{"formula": "Mg-Hf co-doped wurtzite GaN with 16.7% Mg and 16.7% Hf on the cation sites", "case": "cell relaxed to zero stress, single Ga32Mg8Hf8N48 SQS, all units switched together via the layered hexagonal phase", "xc": "r²SCAN+rVV10", "mean distance moved by the anions relative to the cations [angstrom]": 1.216, "effective charge of an anion over its travel [e]": -3.00}
{"formula": "bare W(110)", "case": "reaction Mo(CO)6 → Mo(CO)5* + CO* at a full inhibitor layer of butanal (bound by butanal → C4H7O* + ½ H2; 4.0 per nm²), less one molecule per cell,, 1.48 nm² cell, gas at 10 Pa", "xc": "transition-state theory on rev-vdW-DF2//r²SCAN+rVV10", "remark": "not checked against measurements; an upper limit; with estimated vibrations", "log10(r_net / s⁻¹) per site at 150 °C, competing reactions neglected": 4.2, "log10(r_net / s⁻¹) per site at 250 °C, competing reactions neglected": 4.2, "log10(r_net / s⁻¹) per site at 350 °C, competing reactions neglected": 4.1}
{"formula": "gas-phase abstraction Cu(iPr-amd) + OH → Cu(CH3CH(CH3)NC(CH3)NC(CH3)CH3) + H2O", "case": "iPr-amd: N,N'-diisopropylacetamidinate", "xc": "PW6B95-D3(BJ)//ωB97X-D3(BJ)", "remark": "the same calculation in ωB97M-V missed its lab check on transition metals' reaction enthalpies", "reaction enthalpy ΔHr (298 K) [kJ/mol]": -160.6}
{"formula": "clean Mo(110)", "case": "reaction Hf(NMe2)4 → C8H23HfN4* + H* (by C-H scission; Hf(NMe2)4 = tetrakis(dimethylamido)hafnium) at a full inhibitor layer of ethanol (bound by EtOH → C2H5O* + ½ H2; 5.9 per nm²), 1.54 nm² surface unit cell, gas-phase pressure of 10 Pa", "xc": "transition-state theory on r²SCAN+rVV10", "remark": "not checked against measurements; an unconfirmed saddle; assumes that the H is carried off; with estimated vibrations", "log10(r_net / s⁻¹) per site at 150 °C, competing reactions neglected": -15.4, "log10(r_net / s⁻¹) per site at 250 °C, competing reactions neglected": -13.7, "log10(r_net / s⁻¹) per site at 350 °C, competing reactions neglected": -12.4}
{"formula": "θ-CuGa2", "sg": "P4/mmm, No. 123", "xc": "r²SCAN + Boltzmann transport", "remark": "this method missed its lab check", "phonon-limited electrical resistivity along a at 673 K [μΩ·cm]": 15.1, "ρph along the c axis at 673 K [μΩ·cm]": 22.0, "average electrical resistivity over crystal directions at 673 K, phonon scattering only [μΩ·cm]": 16.8}
{"formula": "pristine (111) face of Cu2O", "case": "ordered monolayer of the thiol C12H26S (R-SH → RS* + H*, R = dodecyl, H* on a surface anion), Γ = 3.23 molecules nm⁻², 1/cell", "xc": "rev-vdW-DF2", "remark": "not checked against measurements; a non-stoichiometric surface may be more stable; includes a rearrangement of the surface", "per-molecule reaction energy ΔEr (from the uncoated surface and gaseous reactant, ΔEr < 0 favorable) [eV]": -2.58, "area-normalised energy of reaction between the uncoated substrate and the vapour (negative when exothermic) [eV/nm²]": -8.3}
{"formula": "0.25 ML O(hcp)/Ru(0001)-(2×2)", "case": "Xe atom (bonded to Ru of the surface) of reacted XeF2 (split into Xe (on Ru) and 2 × F (on Ru)), coverage = 0.99/nm2", "xc": "PBEsol ΔSCF on r²SCAN+rVV10 geometries", "remark": "not checked against measurements; other products may be lower", "Xe 3d5/2 binding energy shift relative to Xe bonded to 2 F in gas-phase XeF2, with the work function of the adsorbate-free surface added [eV]": -4.32}
{"formula": "amorphous mixed oxide of indium, gallium and zinc in the atomic proportions 2:1:1", "case": "In atom (neighbours O at 2.07, 2.09, 2.15, 2.25, 2.40 and 2.47 Å; nearest metal Zn at 3.03 Å; 4.48 Å from the defect) at an O vacancy (charge +1; the missing O was bonded to 3 In and 1 Zn; nearest metals In at 1.4 Å, In at 2.5 Å, In at 2.6 Å, Zn at 2.6 Å and Zn at 3.6 Å)", "xc": "HSE06 on r²SCAN geometries", "remark": "not checked against measurements; a learned potential made the glass; it may ionize in a larger cell; this method's Ga and In couplings were 30 to 70% too small in two measured radicals; the isotropic part lacks core polarization; this form is never the stable one in HSE06", "isotropic ¹¹⁵In HFCC [MHz]": 169, "A_min(¹¹⁵In) (hyperfine principal value of smallest magnitude) [MHz]": 165, "¹¹⁵In HFCC (intermediate-magnitude principal component) [MHz]": 165, "largest-magnitude principal value of the ¹¹⁵In hyperfine tensor [MHz]": 178}
{"formula": "8-formula-unit anatase TiO2 cell containing 2 Bi_Ti and 1 oxygen vacancy (V_O)", "case": "minimum-energy configuration among those examined, no residual stress, sp. gr. P-1, anatase parent-cell axes (a ≤ b), monodomain at constant strain and 0 K", "xc": "r²SCAN+rVV10 with PBEsol's Born charges and ε∞", "remark": "this method missed its lab check; the anatase cell is probably only metastable", "lowest principal value of the static dielectric constant κ": 19.9, "second-largest principal static dielectric constant": 24.2, "largest eigenvalue of the static dielectric tensor": 41.7}
{"formula": "a-HfO2 (6.7 OH/nm²)", "case": "inhibitor layer of ethanol (bound by EtOH + OH* → C2H5O* + H2O), surface cell area 1.19 nm²", "xc": "optB88-vdW//r²SCAN+rVV10", "remark": "r2SCAN+rVV10 missed its lab check on layers' densities and losses; one patch of a glass that a learned potential made", "saturation coverage, until sites run out or further molecules gain over 0.7 eV less than the first [molecules per nm²]": 5.9}
{"formula": "formation of SiH* and dmap* from SiHOCH(CH2N(CH3)2)(CH3)* on the Ni-terminated (100) facet of δ-Ni2Si (indexed with b < a < c)", "case": "dmap: 1-dimethylamino-2-propoxide", "xc": "RPBE//rev-vdW-DF2", "reaction barrier measured from the adsorbed reactant [eV]": 1.14}
{"formula": "beta-Si3N4", "case": "O_i defect, charge -1, spin 1/2, about Cs symmetry, nucleus: N with 3 Si at 1.72 to 1.79 Å, 2.18 Å from the atom with the most spin", "xc": "r²SCAN on HSE06 geometries", "remark": "this charge is never the stable one", "¹⁴N nuclear quadrupole coupling constant [MHz]": -1.28, "spin density integrated over the atom's Voronoi cell [electrons]": 0.197}
{"formula": "the reaction Al(CH3)2Cl* + RuCl4* → Al(CH3)2Cl2* + RuCl3* on Al-terminated RuAl(100)", "xc": "r²SCAN+rVV10//rev-vdW-DF2", "remark": "the same calculation in rev-vdW-DF2 missed its lab check; close to its periodic image, so may depend on the cell's size; further bonds break past the saddle", "activation energy Ea (reference: reactants adsorbed separately) [eV]": 0.67}
{"formula": "NiAl", "sg": "Pm-3m, No. 221", "case": "surface step with line direction [001] on the (110) plane, (320) vicinal, 10.1 Å terraces, step height 1 layer, no reconstruction, 2nd-lowest-energy edge termination (PBEsol, midpoint μ), min. CN = 8 at Ni, Al deficit 0.5 atoms/period vs bulk + terraces, mean of Al sites with CN = 10 (r_cut = 2.98 Å)", "xc": "PBEsol", "outward displacement from the bulk position normal to the vicinal surface [angstrom]": 0.07, "mean bond-length relaxation (d − d_bulk)/d_bulk [%]": 0.7}
{"formula": "amorphous In-Ga-Zn oxide (In:Ga:Zn = 3:1:1)", "case": "O atom (bonded to 1 In, 1 Ga and 2 Zn; 2.57 Å from the defect) at an O vacancy holding one H (charge -1; as H on metal; the missing O was bonded to 2 In and 1 Zn; nearest metals In at 1.6 Å, In at 2.1 Å, In at 2.2 Å, Zn at 2.6 Å and Zn at 3.1 Å)", "xc": "HSE06 on r²SCAN geometries", "remark": "such values missed their lab check; a learned potential made the glass; it may ionize in a larger cell; metals trap two of the electrons, and in HSE06 such forms are almost never as stable as charge +1", "¹⁷O quadrupole coupling constant (C_Q) [MHz]": -3.52}
{"formula": "c-Si", "case": "Ta_Si defect, q = 0, S = 1/2, near-D2d symmetry", "xc": "PBEsol on HSE06 geometries", "net unpaired spin on all silicon atoms combined [electrons]": 0.45, "net unpaired spin on all tantalum atoms combined [electrons]": 0.55}
{"formula": "the gas-phase reaction ReO3(NEtMe) → ReO3 + NEtMe", "xc": "a collision-limit estimate on ωB97M(2)//PBE0-D3(BJ)", "remark": "not checked against measurements", "log10 of an upper bound on the high-pressure rate constant in s⁻¹ at 200 °C": -20.3, "log10 of an upper bound on the high-pressure rate constant in s⁻¹ at 300 °C": -13.4, "log10 of an upper bound on the high-pressure rate constant in s⁻¹ at 400 °C": -8.5}
{"formula": "InGaZnO4 in the amorphous phase", "case": "Zn atom (bonded to 5 O at 1.96 to 2.45 Å), pristine, quenched model 6", "xc": "r2SCAN", "remark": "such values missed their lab check; a learned potential made the glass", "electric quadrupole interaction constant C_Q(⁶⁷Zn) [MHz]": 24.6, "EFG asymmetry parameter η": 0.67}
{"formula": "tungstenite (WS2)", "sg": "P63/mmc, No. 194", "case": "N_S defect, each chemical potential set to the energy per atom of the pure element", "xc": "rev-vdW-DF2 with HSE06 band edges", "remark": "not checked against measurements", "defect formation energy at mid-gap [eV]": 1.19, "stable charge state q at midgap EF [e]": -1}
{"formula": "copper dialuminide (CuAl2)", "sg": "I4/mcm", "case": "B substitutional on Cu", "xc": "LAK + defect scattering theory", "remark": "not checked against measurements", "orientationally averaged specific residual resistivity (dilute limit) [μΩ cm per at.%]": 3.20}
{"formula": "aqueous Al(OH)2(H2O)-NHAl(OH)2(H2O) + NH3 reaction (Al–N cleavage, AlN cluster model)", "case": "pathway with the entering group first bound to the metal, at 1 M etchant with 3 more explicit waters", "xc": "ωB97M-V/C-PCM//B3LYP-D4", "remark": "this method missed its lab check; the change with temperature is unreliable; the metal has fewer neighbors than in many solids, so may react far more easily than its film; the metal may hold too few waters; ωB97M-V's barriers on metals are below measured ones; forms with a further bridge, which can be much lower, were left out", "decadic logarithm of the Eyring–Polanyi rate per bond in s⁻¹ at 80 °C with etchant at 1 mol dm⁻³": 3.1}
{"formula": "TiN", "sg": "Fm-3m, No. 225", "case": "1/2[1-10](110) slip", "xc": "RPBE on r²SCAN geometries", "remark": "not checked against measurements", "γus (normal relaxation only) [mJ/m²]": 1191}
{"formula": "IrSi", "sg": "Pnma, No. 62", "case": "O atoms dispersed at random in the lattice interstices, concentration of 6.0 per 100 host sites", "xc": "r²SCAN on PBEsol geometries", "approximate relative contribution of silicon to the PDOS at EF [%]": 10, "approximate relative contribution of iridium to the PDOS at EF [%]": 85, "approximate relative contribution of oxygen to the PDOS at EF [%]": 5}
{"formula": "amorphous MoO3 with 4.1 OH per nm² (a model of molybdenum's native oxide)", "case": "reaction O-H* + HfCp2Me2 → O-Hf(C5H5)2Me* + CH4 (HfCp2Me2 = bis(cyclopentadienyl)dimethylhafnium), 1.46 nm² cell, gas at 10 Pa", "xc": "transition-state theory on r²SCAN+rVV10", "remark": "this method missed its lab check on sticking probabilities; an upper limit; from a constrained structure, not a true saddle; one patch of a glass that a learned potential made; with estimated vibrations", "log10(r_net / s⁻¹) per site at 150 °C, competing reactions neglected": -0.4, "log10(r_net / s⁻¹) per site at 250 °C, competing reactions neglected": -0.7, "log10(r_net / s⁻¹) per site at 350 °C, competing reactions neglected": -0.9, "log10(r_net / s⁻¹) per site at 450 °C, competing reactions neglected": -1.0}